compound; space group; system; theory; remark; result
a-InGaZnO₄ at a low density of 4.75 g/cm³; -; "In atom (bonded to 5 O; to 6 O without the defect; 2.61 Å from the defect) at an O vacancy holding one H (charge +1; as H on metal; the missing O was bonded to 2 In, 1 Ga and 1 Zn; nearest metals Zn at 2.1 Å, Ga at 2.2 Å, In at 2.6 Å, In at 2.7 Å and Ga at 3.3 Å)"; r2SCAN; "such values missed their lab check, which had only other elements; a learned potential made the glass; the sign means little, as η is near 1"; "¹¹⁵In NMR quadrupolar coupling parameter C_Q 219 MHz; EFG tensor asymmetry 0.97"
monoclinic HfO₂ (P21/c) with Y on 6.25% of its metal sites, 1.56% of its O sites vacant as charge compensation and an extra 3.12% vacant without it; -; relaxed lattice parameters and positions (zero stress), one Hf₃₀Y₂O₆₁ SQS, no configurational averaging; r²SCAN+rVV10; -; "average effective coordination number of Y 6.3; average first-shell bond length of Y 2.239 angstrom; average effective coordination number of Hf 6.4; average first-shell bond length of Hf 2.121 angstrom; average effective coordination number of O 3.4; average first-shell bond length of O 2.127 angstrom"
amorphous In-Ga-Zn-O (In:Ga:Zn = 2:2:1); -; O atom (bonded to 1 In, 1 Ga and 2 Zn at 1.89 to 2.39 Å), defect-free, melt-quenched sample 4; HSE06 on r²SCAN geometries; "such values missed their lab check; a learned potential made the glass"; ¹⁷O quadrupole coupling C_Q (eQV_zz/h) -2.42 MHz
cuprite red copper oxide; -; Zn_Cu center, lowest-energy configuration for each charge state; DD-r²SCAN; not checked against measurements; "(+/0) thermodynamic transition level above the valence band edge 1.17 eV; pressure coefficient of the energy separation from the VBM up to the (+1/0) level -2 meV/GPa; pressure coefficient of the energy separation from the (+1/0) level up to the CBM 23 meV/GPa"
rutile magnesium difluoride; -; Siᵢ center; DD-RSH-CAM; -; "shortest Si–F separation, defect charge +4 1.65 angstrom; shortest Si–F separation, defect charge +2 1.63 angstrom; shortest Si–F separation, defect charge +1 1.73 angstrom; shortest Si–F separation, defect charge 0 1.89 angstrom; shortest Si–F separation, defect charge -1 1.69 angstrom; shortest Si–Mg separation, defect charge -3 2.52 angstrom"
the reaction Ta((CH3)3CNH)(NH)* → Ta((CH3)3CNH2)N* on N-terminated ε-TaN(10-11); -; -; harmonic transition-state theory on RPBE//rev-vdW-DF2; -; "log10(kf/s⁻¹) at 200 °C -2.2; log10(kf/s⁻¹) at 300 °C 0.5; log10(kf/s⁻¹) at 400 °C 2.3; log10(k_rev/s⁻¹) at 300 °C 2.9"
acid hydrolysis of the Si–N bond in the silicon nitride cluster model Si(NHSiH₃)(OH)₂-NHSiH₃ by H₃O⁺ in aqueous solution; -; plus 3 explicit H2O, etchant conc. 1 M, proceeding associatively; PBE0-D3(BJ)/SMD//B3LYP-D4; "this method missed its lab check; ωB97M-V's Si-N barriers are far below those from measured etch rates"; "overall free-energy barrier ΔG‡ (25 °C, largest climb from the reactants or any earlier minimum) 45.2 kJ mol⁻¹; decadic logarithm of the Eyring–Polanyi rate per bond in s⁻¹ at 25 °C with etchant at 1 mol dm⁻³ 4.9"
one Hf atom on free-standing monolayer h-BN with a 21.8° tilt boundary of pentagons and heptagons, with B-B bonds; -; -; rev-vdW-DF2 on r²SCAN+rVV10 geometries; "not checked against measurements; an electronic state is unsure"; cross-layer diffusion barrier from the global-minimum site 2.81 eV
amorphous In-Ga oxide (In:Ga = 3:1); -; "O atom (bonded to 3 In; to 4 In without the defect; 3.02 Å from the defect) at an O vacancy (charge +2; the missing O was bonded to 4 In; nearest metals In at 2.3 Å, In at 2.3 Å, In at 2.5 Å, In at 3.0 Å and In at 3.2 Å)"; r2SCAN; "such values missed their lab check; a learned potential made the glass; includes a lasting rearrangement of the glass"; "¹⁷O quadrupole coupling C_Q (eQV_zz/h) 5.46 MHz; EFG tensor asymmetry 0.22"
amorphous Si₃N₄ with surface densities of 4.3 NH₂ and 4.3 NH per nm²; -; "bis(acetylacetonato)dioxomolybdenum adsorbed on a full inhibitor layer of acetylacetone (enol) (bound by Hacac + NH2* → C5H7O2* + NH3; 3.4 per nm²), less one molecule per cell,, 1.16 nm² surface unit cell"; transition-state theory on r²SCAN+rVV10; "not checked against measurements; crowded by its periodic images; one patch of a glass that a learned potential made; the slab has a lower form; with estimated vibrations"; "Arrhenius activation energy of molecular desorption at 250 °C 1.01 eV; log10 of the prefactor of molecular desorption in s⁻¹ at 250 °C 18.6; log10(k_des/s⁻¹) for molecular desorption at 150 °C 6.5; log10(k_des/s⁻¹) for molecular desorption at 250 °C 8.8; log10(k_des/s⁻¹) for molecular desorption at 350 °C 10.4"
quartz (silicon(IV) oxide); P3₂21; nearest-neighbor C_Si–As_Si pair, charge state +1, C1 symmetry; r2SCAN; -; "interatomic distance d_C–O from the defect C, averaged over 3 adjacent O atoms 1.283 angstrom; total spin moment m_spin 0 μ_B"
W (110), bare; -; "reaction [C3H7O]* + HfCp(NMe2)3 → NMe2* + [C3H7O]Hf(C5H5)(NMe2)2 (HfCp(NMe2)3 = (cyclopentadienyl)tris(dimethylamido)hafnium) at a full inhibitor layer of isopropanol (bound by iPrOH → C3H7O* + ½ H2; 4.0 per nm²), less one molecule per cell,, 1.48 nm² surface unit cell"; optB88-vdW//r²SCAN+rVV10; not checked against measurements; "reaction energy with the products still adsorbed, referenced to the separated reactants -0.84 eV; overall reaction energy, separated reactants to separated products 0.19 eV"